{"compound": "BaMg2V2O8", "space_group": "R-3", "method": "r2SCAN meta-GGA", "gap slope with pressure [meV/GPa]": 5.6, "computed gap slope with log volume [eV]": -0.36, "computed least direct gap slope with log volume [eV]": -0.68, "hydrostatic bulk modulus [GPa]": 64.3}
{"compound": "CaSnGeO5", "space_group": "#15", "method": "r2SCAN meta-GGA", "gap slope with pressure [meV/GPa]": 62.8, "computed gap slope with log volume [eV]": -6.87, "computed least direct gap slope with log volume [eV]": -6.87, "hydrostatic bulk modulus [GPa]": 109}
{"compound": "KBCl4", "space_group": "#11", "method": "r2SCAN+rVV10", "gap slope with pressure [meV/GPa]": 176, "computed gap slope with log volume [eV]": -2.13, "computed least direct gap slope with log volume [eV]": 0.99, "hydrostatic bulk modulus [GPa]": 12.1}
{"compound": "Na3Y3HfS8", "space_group": "#166", "method": "r2SCAN meta-GGA", "gap slope with pressure [meV/GPa]": -39.0, "computed gap slope with log volume [eV]": 1.62, "computed least direct gap slope with log volume [eV]": 1.62, "hydrostatic bulk modulus [GPa]": 41.4}
{"compound": "C6H4N2S2", "space_group": "#14", "method": "r2SCAN+rVV10", "gap slope with pressure [meV/GPa]": -55.6, "computed gap slope with log volume [eV]": 0.75, "computed least direct gap slope with log volume [eV]": -0.08, "hydrostatic bulk modulus [GPa]": 13.5}
{"compound": "SrNi2(PO4)2", "space_group": "#148", "method": "r2SCAN+U", "gap slope with pressure [meV/GPa]": 10.3, "computed gap slope with log volume [eV]": -0.72, "computed least direct gap slope with log volume [eV]": -0.71, "log moment slope with log volume": 0.02, "hydrostatic bulk modulus [GPa]": 69.7}
{"compound": "BaAl2Cl8", "space_group": "P2/c", "method": "r2SCAN+rVV10", "gap slope with pressure [meV/GPa]": 34.9, "computed gap slope with log volume [eV]": -0.38, "hydrostatic bulk modulus [GPa]": 10.8}
{"compound": "Cs3TeSe", "space_group": "P-6", "method": "r2SCAN+rVV10", "gap slope with pressure [meV/GPa]": -83.6, "computed gap slope with log volume [eV]": 1.21, "computed least direct gap slope with log volume [eV]": 0.93, "hydrostatic bulk modulus [GPa]": 14.5}
{"compound": "ordered Cs0.5Na0.5C", "space_group": "#57", "method": "r2SCAN meta-GGA", "gap slope with pressure [meV/GPa]": -58.7, "computed gap slope with log volume [eV]": 1.35, "computed least direct gap slope with log volume [eV]": 1.24, "hydrostatic bulk modulus [GPa]": 22.9}
{"compound": "AsN", "space_group": "#12", "method": "r2SCAN+rVV10", "gap slope with pressure [meV/GPa]": -53.2, "computed gap slope with log volume [eV]": 0.50, "computed least direct gap slope with log volume [eV]": -0.01, "hydrostatic bulk modulus [GPa]": 9.5}
{"compound": "MnGeN2", "space_group": "Pna21", "method": "r2SCAN meta-GGA", "gap slope with pressure [meV/GPa]": 18.5, "computed gap slope with log volume [eV]": -3.08, "computed least direct gap slope with log volume [eV]": -3.16, "log moment slope with log volume": 0.28, "hydrostatic bulk modulus [GPa]": 167}
{"compound": "Co3(C2O4)(SeO3)2", "space_group": "#12", "method": "r2SCAN+U", "gap slope with pressure [meV/GPa]": -100, "computed gap slope with log volume [eV]": 6.76, "computed least direct gap slope with log volume [eV]": 6.72, "log moment slope with log volume": 0.03, "hydrostatic bulk modulus [GPa]": 67.3}